Crystal; Symmetry; Method; Result
LaCo6Ge6; P6/mmm; DFT-r2SCAN; bulk resistivity times mean free path along the axis where the product is largest 54.4 ×10⁻¹⁶ Ω m²
Co2RuZnN; P4/mmm; DFT-r2SCAN; "C11 364 GPa; C12 166 GPa; C13 124 GPa; C33 469 GPa; C44 96.8 GPa; C66 107 GPa"
CaPdGa; Pbcm; DFT-r2SCAN; bulk resistivity times mean free path along the axis where the product is largest 45.3 ×10⁻¹⁶ Ω m²
AuGe2Te2; C2/c; r²SCAN+rVV10; compression modulus 51 GPa